Simulation summary

[r2SCAN+rVV10] clean GaN (11-20) facet, reaction Mg(C5H5)2(g) → MgC5H5* + C5H5* (dissociative adsorption; MgC5H5 goes to the Ga atom and C5H5 to the N atom) at two top atoms that face each other across a trough (bare Ga and bare N), 1.14 nm² cell (remark: crowded by its periodic images; the saddle covers only a later part of the step): Bader charge of reacting N (TS) = -1.39 e, Bader charge of reacting Ga (TS) = 1.53 e, Bader charge of reacting Mg (TS) = 1.70 e